DFT results

Compound; Space group; Case; Functional; Remark; Result
NbMoSeTe3; P3m1; +1.5% biaxial strain in the (0001) plane; DFT (r2SCAN); -; "electronic DOS in a window of about ±0.2 eV centered on the Fermi energy 0.268 states/eV per atom; spin polarization near the Fermi level -56.35 %; maximum site-projected spin moment 0.605 μ_B"
3R-NbS2; R3m; +3% shear strain between [11-20] and [0001]; DFT (LDA); -; "electronic DOS in a window of about ±0.2 eV centered on the Fermi energy 0.940 states/eV per atom; average electron speed at the Fermi level 2.297 10⁵ m/s"
orthorhombic MoN2Ta; Pmma; -; HSE12+SOC; -; electronic DOS in a window of about ±0.2 eV centered on the Fermi energy 0.322 states/eV per atom
hexagonal AsFe3Ni3Sb2; P-6; -; hybrid DFT (HSE06); not the ground state; "electronic DOS in a window of about ±0.2 eV centered on the Fermi energy 0.283 states/eV per atom; spin polarization near the Fermi level 3.32 %; maximum site-projected spin moment 3.183 μ_B"
tetragonal AsSiTa; P4/nmm; -; hybrid DFT (HSE06); -; electronic DOS in a window of about ±0.2 eV centered on the Fermi energy 0.237 states/eV per atom
tetragonal B2Rh2Zn; I4/mmm; -; vdW-DF-C09; -; electronic DOS in a window of about ±0.2 eV centered on the Fermi energy 0.245 states/eV per atom
monoclinic P2W; C2/m; +1.5% [100] uniaxial strain; SG4; -; "electronic DOS in a window of about ±0.2 eV centered on the Fermi energy 0.288 states/eV per atom; strain energy Es 4.083 meV atom⁻¹; tension-positive uniaxial stress 5.963 GPa"
orthorhombic GaTi; Cmcm; -; DFT (r2SCAN); -; "electronic DOS in a window of about ±0.2 eV centered on the Fermi energy 0.695 states/eV per atom; average electron speed at the Fermi level 4.086 10⁵ m/s; ΔE (vs. P4/mmm phase) 32.25 meV atom⁻¹"
V4C3; C2/m; -; r2SCAN-L; -; electronic DOS in a window of about ±0.2 eV centered on the Fermi energy 0.597 states/eV per atom
VW2; I4/mmm; +4.5% shear strain between [001] and [110]; DFT (PBEsol); -; "electronic DOS in a window of about ±0.2 eV centered on the Fermi energy 0.454 states/eV per atom; average electron speed at the Fermi level 6.866 10⁵ m/s; strain energy Es 9.663 meV atom⁻¹; shearing stress 4.565 GPa"
TiAl3-type Pd3V; -; under biaxial strain of +2% in the (001) plane, other dimensions fixed; DFT (PBEsol); -; "electronic DOS in a window of about ±0.2 eV centered on the Fermi energy 0.853 states/eV per atom; average electron speed at the Fermi level 2.821 10⁵ m/s; spin polarization near the Fermi level 30.73 %; maximum site-projected spin moment 0.525 μ_B; strain energy Es 15.80 meV atom⁻¹; mean in-plane stress (negative in compression) 8.537 GPa"
hexagonal CNb2Zn; P63/mmc; -; r2SCAN+rVV10; -; electronic DOS in a window of about ±0.2 eV centered on the Fermi energy 0.330 states/eV per atom
monoclinic C2Ge3Pb3; Cm; -; DFT (r2SCAN); -; electronic DOS in a window of about ±0.2 eV centered on the Fermi energy 0.266 states/eV per atom
monoclinic C2Si2Ta3V; Pm; -; SOGGA; doubtful: the average over energy may be far from the value at the Fermi level itself, and can even change the other way; electronic DOS in a window of about ±0.2 eV centered on the Fermi energy 0.484 states/eV per atom
rhombohedral Ga3MnRu4; R-3m; in the MnCo4Ga3 lattice; r2SCAN+rVV10; -; "electronic DOS in a window of about ±0.2 eV centered on the Fermi energy 0.559 states/eV per atom; spin polarization near the Fermi level 27.30 %; maximum site-projected spin moment 2.610 μ_B"
hexagonal AgInTi; P63/mmc; -; DFT (PBEsol); -; "electronic DOS in a window of about ±0.2 eV centered on the Fermi energy 0.943 states/eV per atom; Hill-averaged shear modulus GH 49.72 GPa; E_Hill 129.9 GPa; elastic constant C11 198.9 GPa; elastic constant C12 100.9 GPa; elastic constant C13 57.97 GPa"
orthorhombic AlHf2Si2; Immm; (010) plane strained biaxially by +0.8%; HSE03; -; "electronic DOS in a window of about ±0.2 eV centered on the Fermi energy 0.358 states/eV per atom; strain energy Es 1.822 meV atom⁻¹; mean in-plane stress (negative in compression) 2.138 GPa"
orthorhombic HfN4Ti2Zr; Pmm2; -; r2SCAN+D3(BJ)+SOC; -; electronic DOS in a window of about ±0.2 eV centered on the Fermi energy 0.277 states/eV per atom
tetragonal As2HfNbSi2; P4mm; -; DFT (PBEsol); -; "electronic DOS in a window of about ±0.2 eV centered on the Fermi energy 0.257 states/eV per atom; Hill-averaged shear modulus GH 101.6 GPa; E_Hill 248.7 GPa; elastic constant C11 264.7 GPa; elastic constant C12 91.51 GPa; elastic constant C13 83.24 GPa"
triclinic O2Sc; P-1; +3% [001] uniaxial strain; HSE03; -; "electronic DOS in a window of about ±0.2 eV centered on the Fermi energy 0.185 states/eV per atom; strain energy Es 2.766 meV atom⁻¹; tension-positive uniaxial stress 2.447 GPa"
Ta3CN2; P-62m; -; TM; -; electronic DOS in a window of about ±0.2 eV centered on the Fermi energy 0.472 states/eV per atom
monoclinic NbSi6TaW; P2; -; rev-vdW-DF2; -; electronic DOS in a window of about ±0.2 eV centered on the Fermi energy 0.284 states/eV per atom
tetragonal NbPtRu2; P4/mmm; -; MS-PBEl; -; "electronic DOS in a window of about ±0.2 eV centered on the Fermi energy 0.679 states/eV per atom; average electron speed at the Fermi level 4.838 10⁵ m/s"
tetragonal AgMg4Sc; P4/mmm; -; DFT (PBEsol); -; "electronic DOS in a window of about ±0.2 eV centered on the Fermi energy 0.704 states/eV per atom; Hill-averaged shear modulus GH 27.03 GPa; E_Hill 68.47 GPa; elastic constant C11 73.16 GPa; elastic constant C12 38.93 GPa; elastic constant C13 40.67 GPa"